Computed values

r²SCAN gives Sc3AsSe2 (space group Immm) an intrinsic London penetration depth from r²SCAN, with any correction for spin-orbit coupling of 49 nm, an intrinsic coherence length ξ_0 of 3604 nm, a product λ⟨ω²⟩ of EPC constant and mean square phonon frequency in r2SCAN, with any SOC correction of 163 meV² and a r2SCAN logarithmically averaged phonon energy ħω_log, with the spin-orbit coupling correction if any of 18.9 meV.